{"formula": "amorphous C28N27Si26B19 at 2.899 g/cm³", "xc": "r2SCAN+rVV10", "remark": "a learned potential made the glass", "Young's modulus [GPa]": 297.681, "mean coordination": 3.604, "mean bond length [Å]": 1.696, "formation energy [eV/atom]": -0.312, "pressure [GPa]": 4.234}
{"formula": "La–Y–Al–O–N glass (24.4 at.% La, 10.9 at.% Y, 10 at.% Al, 28.5 at.% O and 26.3 at.% N)", "xc": "r2SCAN+rVV10", "remark": "a learned potential made the glass; this method failed its lab check; its conductivities tend to be low", "Allen-Feldman thermal conductivity (100 K) [W/(m K)]": 0.390, "Allen-Feldman thermal conductivity (150 K) [W/(m K)]": 0.518, "Allen-Feldman thermal conductivity (200 K) [W/(m K)]": 0.606, "Allen-Feldman thermal conductivity (250 K) [W/(m K)]": 0.665, "Allen-Feldman thermal conductivity (400 K) [W/(m K)]": 0.752, "Allen-Feldman thermal conductivity (500 K) [W/(m K)]": 0.778}
{"formula": "Si–K–Zn–O glass (21.3 at.% Si, 12.8 at.% K, 8.5 at.% Zn and 57.4 at.% O)", "xc": "r2SCAN+rVV10", "remark": "a learned potential made the glass; the cells have voids", "mean Born charge (K) [e]": 1.18, "mean Born charge (O) [e]": -1.65, "mean Born charge (Si) [e]": 3.00, "mean Born charge (Zn) [e]": 1.83}
{"formula": "GaSiTeSe glass (atomic ratio Ga:Si:Te:Se = 8:13:28.4:50.6)", "xc": "r2SCAN+D3", "remark": "a learned potential made the glass", "formation energy [eV/atom]": -0.215}
{"formula": "Ge3Te4Se3 glass", "xc": "r2SCAN+rVV10", "remark": "a learned potential made the glass", "density [g/cm³]": 4.883, "Young's modulus [GPa]": 17.485, "mean coordination": 2.620, "mean bond length [Å]": 2.538, "formation energy [eV/atom]": -0.050}
{"formula": "GeSiSbSe glass (atomic ratio Ge:Si:Sb:Se = 20:16:7:57)", "xc": "r2SCAN+rVV10", "remark": "a learned potential made the glass", "mean Born charge (Ge) [e]": 1.91, "mean Born charge (Sb) [e]": 1.95, "mean Born charge (Se) [e]": -1.56, "mean Born charge (Si) [e]": 2.41}
{"formula": "Sn–In–Si–Hf–O glass (13 at.% Sn, 10.9 at.% In, 8.1 at.% Si, 3.2 at.% Hf and 64.9 at.% O)", "xc": "r2SCAN+rVV10", "remark": "a learned potential made the glass; this method failed its lab check; its conductivities tend to be low", "Allen-Feldman thermal conductivity (100 K) [W/(m K)]": 0.385, "Allen-Feldman thermal conductivity (150 K) [W/(m K)]": 0.506, "Allen-Feldman thermal conductivity (200 K) [W/(m K)]": 0.589, "Allen-Feldman thermal conductivity (250 K) [W/(m K)]": 0.647, "Allen-Feldman thermal conductivity (400 K) [W/(m K)]": 0.738, "Allen-Feldman thermal conductivity (500 K) [W/(m K)]": 0.767}
{"formula": "amorphous Ti29W27Nb24La20 oxide", "xc": "r2SCAN with HSE06's shift", "remark": "a learned potential made the glass", "theoretical Tauc gap [eV]": 4.198, "refractive index at 633 nm": 2.103}